DFT results

LAK on r2SCAN geometries run on low-density a-InGaZnO₄ (ρ = 5.53 g/cm³), H atom (neighbours Ga at 1.68 Å (which has 3 O), In at 1.92 Å (4 O); nearest O at 2.67 and 2.71 Å) at an O vacancy with one H 3.2 Å away (charge 0; as H on metal; the missing O was bonded to 3 In and 1 Ga; the metals nearest to the vacant site are In at 1.9 Å, Zn at 2.1 Å, In at 2.3 Å, Ga at 3.0 Å and Ga at 3.5 Å) (remark: a learned potential made the glass; this form is never the stable one in HSE06) finished: l = 0 component of the spin population in the atom's PAW augmentation sphere = 0.002 electrons